Calculations on tetragonal HoFe2Ge2 in #139 (compare: elements) with RPBE (remark: 4f moments left out) yield a maximum local magnetic moment (RPBE) of 2.43 μ_B.